Calculated properties

We ran ωB97X-D3(BJ) on the reactant complex of the gas-phase reaction Al(CH3)3 + Si(NH2)(OSiH3)3 → Al(NHSi(OSiH3)3)(CH3)2 + CH4 (singlet; second reactant: a molecular model of an amino group on oxide; surface modeled: silicon oxynitride) and found that its Al-C bond length (bond that breaks during the reaction) is 1.98 angstrom, its Mayer bond order of the Al–C bond broken in the reaction is 1.05, its H-N bond length (bond that breaks during the reaction) is 1.02 angstrom, its Mayer bond order of the H–N bond broken in the reaction is 0.89, its Al-N bond distance (bond that forms during the reaction) is 2.09 angstrom and its Mayer bond order for the aluminum–nitrogen bond established in the course of the reaction is 0.48.

When gaseous AlMe(SiH3)⁺ (singlet, cation of: methyl(silyl)aluminium) is calculated with ωB97X-D3(BJ), the internuclear separation R(Al–C) is 1.906 angstrom, the internuclear separation R(Al–Si) is 2.441 angstrom and the C–Al–Si angle is 180 deg.

When the reactant complex of the gas-phase ligand exchange Pt(CH3)2(cod) + AlCl3 → Pt(CH3)(cod)Cl + Al(CH3)Cl2 (singlet; cod: 1,5-cyclooctadiene) is calculated with ωB97X-D3(BJ), the Al-C bond distance (bond that forms during the reaction) is 2.76 angstrom and the Mayer bond order for the aluminum–carbon bond established in the course of the reaction is 0.14.

When an intermediate of the gas-phase reaction Al(CH3)3 + Si(OH)3(Si(OH)3) → Al(Si(OH)3)(CH3)2 + Si(OH)3(CH3) (singlet, whose only reacting bonds are the old Si-Si and the new Si-C; second reactant: a molecular model of an oxygen vacancy, which is an Si-Si bond; surface modeled: silica) is calculated with ωB97X-D3(BJ), the Al-C bond length (bond that breaks during the reaction) is 4.26 angstrom, the Mayer bond order of the Al–C bond broken in the reaction is 0.00, the Si–Si distance (breaking bond) is 2.43 angstrom, the Mayer bond order of the silicon–silicon bond that breaks during the reaction is 0.89, the Al-Si bond distance (bond that forms during the reaction) is 3.03 angstrom and the Mayer bond order for the aluminum–silicon bond established in the course of the reaction is 0.03.